clean TiN(100) surface, reaction [C4H9O3P]H* + HfCl4 → [C4H9O3P]HfCl3* + HCl at a full inhibitor layer of butylphosphonic acid (bound by BuPO3H2 → PC4H10O3* + ½ H2; 5.6 per nm²), 1.78 nm² slab cell, gas phase at 10 Pa
functional: transition-state theory on r2SCAN+rVV10
remark: not checked against measurements; from a constrained structure, not a true saddle; its electronic state is in doubt; the final products' energy is unknown; with estimated vibrations
log10 of the net rate per site in s⁻¹, ignoring competing reactions (150 °C): -56.9
log10 of the net rate per site in s⁻¹, ignoring competing reactions (250 °C): -46.2
log10 of the net rate per site in s⁻¹, ignoring competing reactions (350 °C): -38.9

a shorted capacitor of polar (Pca21) Hf0.5Zr0.5O2 (001) between B-ended TiB2(0001) electrodes, 8 cation planes thick, ordered alloy, AlB2-type TiB2 strained to fit the film, abrupt single-domain model, polarization counted from cubic fluorite
functional: LDA on r2SCAN+rVV10 geometries
remark: the same calculation in HSE06 missed its lab check
electron barrier (interface that the polarization points away from): 1.80 eV
electron barrier (interface that the polarization points toward): 2.36 eV
hole barrier (interface that the polarization points away from): 2.25 eV
hole barrier (interface that the polarization points toward): 1.68 eV

low-density a-InGaZnO4 (ρ = 5.24 g/cm³), O atom (bonded to 3 In; to 4 In without the defect; 3.17 Å from the defect) at interstitial H (charge -1; as a hydroxyl; nearest metals Ga at 2.5 Å, Zn at 2.5 Å, In at 2.7 Å, Zn at 3.0 Å and In at 3.1 Å)
functional: r²SCAN
remark: not checked against measurements; a learned potential made the glass; it may ionize in a larger cell; metals trap two of the electrons, and in HSE06 such forms are almost never as stable as charge +1; includes a lasting rearrangement of the glass; without the cell's charged background, about 0.2 eV higher per unit of positive charge; with the core hole its sign may differ
initial-state O 1s binding-energy shift (relative to its element's mean in the defect-free film): -0.91 eV
initial-state O 1s binding-energy shift (relative to the same atom without the defect): -0.93 eV

gas-phase reaction BiH2(OtBu) → BiH + tBuOH
functional: transition-state theory on r2SCAN-D4//PBE0-D3(BJ)
remark: not checked against measurements; the products need a change of spin
log10 of the high-pressure rate constant in s⁻¹ (200 °C): -2.1
log10 of the high-pressure rate constant in s⁻¹ (300 °C): 0.6
log10 of the high-pressure rate constant in s⁻¹ (400 °C): 2.5

Al(N(CH3)2)(dmap) adsorbed on Al-terminated θ-CuAl2(001), dmap: 1-dimethylamino-2-propoxide
functional: rev-vdW-DF2
shortest bond from adsorbate Al to surface Al: 2.61 Å
shortest bond from adsorbate Al to surface Cu: 2.71 Å
shortest bond from adsorbate O to surface Al: 1.92 Å
shortest bond from adsorbate N to surface Al: 2.09 Å
longest C-C bond length within the adsorbate: 1.53 Å
Al-O bond length within the adsorbate: 1.89 Å

hydroxylated (-111)-oriented monoclinic HfO2 surface with 2.3 × 10¹⁴ terminal and 2.3 × 10¹⁴ bridging OH per cm², band of the Hf-Cl stretch of Cl bonded to two Hf (one mode per cell) at the reacting site after the step O-H* + O-HfCl3* → (O)2HfCl2* + HCl (earlier: HfCl4 binds at O-H and loses Cl as HCl), lateral cell size 1.3 nm²
functional: r2SCAN+rVV10
remark: the product may have lower forms
mean length of the stretching bonds: 2.385 Å
Cartesian force constant between the bond's two atoms (along the bond): 11.8 eV/Å²
share of the named motion in the band: 79 %

gas-phase dissociative electron attachment e⁻ + iPr-fmd → CH3CHNCHNCH(CH3)2⁻ + CH3, parent molecule: the neutral radical of the N,N'-diisopropylformamidinato ligand
functional: B2GP-PLYP-D3(BJ)//ωB97X-D3(BJ)
remark: not checked against measurements
thermochemical threshold energy at 0 K: 0.99 eV

bare W(110) versus methylated amorphous SiO2 (a model of SiOCH), with 2.8 Si-CH3 and 1.4 OH per nm², initial uptake of tetrakis(dimethylamido)hafnium after the inhibitor acetic acid (100 Pa; a full layer wherever it stays), precursor at 10 Pa
functional: transition-state theory on optB88-vdW//r2SCAN+rVV10 (no better than guessing on published processes)
remark: r2SCAN+rVV10 missed its lab check on sticking probabilities; first steps on ideal surfaces, not a film's selectivity; one patch of a glass that a learned potential made; the slab may have a lower form; this approach missed its lab check on selectivity; uptake on SiOCH is rough; uptake on W(110) is rough
log10 of the uptake rate on W(110) over that on SiOCH (150 °C): -30.4
log10 of the uptake rate on W(110) over that on SiOCH (250 °C): -24.8
log10 of the uptake rate on W(110) over that on SiOCH (350 °C): -21.1